Simulation summary

Within PBEsol, tetragonal SnPb2STe2 in No. 139 (remark: doubtful: the gap is so narrow that the bands may be crossed or inverted) is found to have a computed lowest direct bandgap of 0.062 eV. β-V2Mn2O7 in No. 12 (biaxially strained by -1.6% in the (001) plane) was studied in r2SCAN (remark: without LO-TO splitting), where its highest phonon wavenumber at q = 0 (without LO–TO splitting) equals 815 cm⁻¹. Within OFR2, rhombohedral Nb2Fe3Mo intermetallic in No. 166 (remark: doubtful: it includes the strain energy of another functional's geometry) is found to have an enthalpy of formation of -0.01 eV/atom. Within PBEsol, TaCoNiGa in P4/nmm is found to have a magnetic moment per atom of 0.21 Bohr magnetons per atom.